Simulation summary

r²SCAN gives monoclinic In$_{6}$Hf$_{4}$ZnMg (C2/m) a DOS near E$_{F}$ (about ±0.4 eV) of 0.359 states/eV per atom, a highest Gamma-point phonon wavenumber of the calculated cell of 261.5 cm-1 and a MgHf$_{2}$In$_{3}$–ZnHf$_{2}$In$_{3}$ mixing energy (Cmmm endmembers as reference) of 4.400 meV atom⁻¹.

r²SCAN predicts that monoclinic AlGa$_{3}$PSb$_{3}$ (Cm) has a m$_{e}$* of 0.19 m_e.

GGA-PBEsol predicts that orthorhombic Zn$_{2}$MgTe$_{3}$ (Cmc2$_{1}$) has a mean atomic volume of 29.6 Å^3/atom.

r2SCAN+D3(BJ) predicts that InGa3Te2Se2 (R3m) (-1% biaxial strain in the (0001) plane) has a computed E$_{g}$^dir of 0.633 eV.